Within MACE-MPA-0 (machine-learned potential), SrPtCuGe2 in I-4m2 is found to have an E_f of -0.57 eV/atom. FeRu3 in Pmm2 was studied in HSE06 (remark: doubtful: it includes the strain energy of another functional's geometry), where its E_f equals 0.53 eV/atom. ordered V₃Sn₀.₅Ge₀.₅ in Pm3̄, cubic was studied in SevenNet-0 (machine-learned potential), where its E_f equals -0.20 eV/atom. ordered MgSn₀.₅Ge₀.₅S₃ in R3, rhombohedral was studied in PET-OMat-S (machine-learned potential) (remark: doubtful: it includes the strain energy of another functional's geometry), where its E_f equals -0.66 eV/atom. Within vdW-DF, La3Li2Sn2 in Immm (remark: doubtful: it includes the strain energy of another functional's geometry) is found to have an E_f of -0.47 eV/atom. PdGaF₆ in C2/m, monoclinic was studied in rev-vdW-DF2, where its E_f equals -1.88 eV/atom. NaLuTe2 in R-3m was studied in vdW-DF-C09, where its E_f equals -1.30 eV/atom. Hf₂FeCu in P4/mmm, tetragonal was studied in MACE-MPA-0 (machine-learned potential), where its E_f equals -0.21 eV/atom.